Simulation summary

| crystal | symmetry | case | theory | remark | result |
|---|---|---|---|---|---|
| ilmenite-type ZnGeO3 (0001) | No. 148 | - | band alignment (HSE06, as a correction to r2SCAN+rVV10) | - | margin for making hydrogen at pH 7 by HSE06 1.02 eV; margin for making oxygen at pH 7 by HSE06 2.25 eV; limiting margin for splitting neutral water by HSE06 at the most stable face 1.02 eV |
| chalcopyrite CuAlS2 | I-42d | (101) surface | band alignment (HSE06, as a correction to r2SCAN+rVV10) | - | margin for making hydrogen at pH 7 by HSE06 0.90 eV; margin for making oxygen at pH 7 by HSE06 1.02 eV; limiting margin for splitting neutral water by HSE06 at the most stable face 0.90 eV |
| LaAsTe (111) | No. 62 | - | band alignment (HSE06, as a correction to r2SCAN+rVV10) | - | margin for making hydrogen at pH 7 by HSE06 0.25 eV; margin for making oxygen at pH 7 by HSE06 -1.04 eV; limiting margin for splitting neutral water by HSE06 at the most stable face -1.04 eV |
| β-GaSe (0001) | - | - | band alignment (HSE06, as a correction to r2SCAN+rVV10) | - | margin for making hydrogen at pH 7 by HSE06 0.43 eV; margin for making oxygen at pH 7 by HSE06 0.09 eV; limiting margin for splitting neutral water by HSE06 at the most stable face 0.09 eV |
| Cu2MgGeTe3S (130) | No. 8 | against: water | band alignment (HSE06, as a correction to r2SCAN+rVV10) | - | margin for making hydrogen at pH 7 by HSE06 -0.08 eV; margin for making oxygen at pH 7 by HSE06 0.05 eV; limiting margin for splitting neutral water by HSE06 -0.08 eV |
| SbSiTe3 (0001) | No. 148 | - | band alignment (HSE06, as a correction to r2SCAN+rVV10) | - | margin for making hydrogen at pH 7 by HSE06 0.37 eV; margin for making oxygen at pH 7 by HSE06 -0.88 eV; limiting margin for splitting neutral water by HSE06 at the most stable face -0.88 eV |
| B3 MgTe (110) | - | atoms: as cut, against: water | band alignment (HSE06, as a correction to r2SCAN+rVV10) | - | margin for making hydrogen at pH 7 by HSE06 1.86 eV; margin for making oxygen at pH 7 by HSE06 0.25 eV; limiting margin for splitting neutral water by HSE06 0.25 eV |
| Bi2S3 (100) | No. 62 | - | band alignment (HSE06, as a correction to r2SCAN+rVV10) | - | margin for making hydrogen at pH 7 by HSE06 -0.12 eV; margin for making oxygen at pH 7 by HSE06 0.75 eV; limiting margin for splitting neutral water by HSE06 at the most stable face -0.12 eV |
| CuHg2AlSe4 | I-42m | (001) surface, against: water | band alignment (HSE06, as a correction to r2SCAN+rVV10) | - | margin for making hydrogen at pH 7 by HSE06 -0.52 eV; margin for making oxygen at pH 7 by HSE06 0.17 eV; limiting margin for splitting neutral water by HSE06 at the most stable face -0.52 eV |
| Cu2ZnSiTe2S2 (100) | No. 5 | - | band alignment (HSE06, as a correction to r2SCAN+rVV10) | - | margin for making hydrogen at pH 7 by HSE06 0.83 eV; margin for making oxygen at pH 7 by HSE06 -0.23 eV; limiting margin for splitting neutral water by HSE06 at the most stable face -0.23 eV |
| Bi3SbO7 (100) | No. 2 | against: water | band alignment (HSE06, as a correction to r2SCAN+rVV10) | from the mean of two faces 1.4 eV apart | margin for making hydrogen at pH 7 by HSE06 1.61 eV; margin for making oxygen at pH 7 by HSE06 0.75 eV; limiting margin for splitting neutral water by HSE06 0.75 eV |
| Cu2ZnSiTeSe3 (221) | No. 8 | - | band alignment (HSE06, as a correction to r2SCAN+rVV10) | a learned potential puts a cut that couldn't be used 0.08 J/m² lower | margin for making hydrogen at pH 7 by HSE06 -0.10 eV; margin for making oxygen at pH 7 by HSE06 0.25 eV; limiting margin for splitting neutral water by HSE06 at the most stable face -0.10 eV |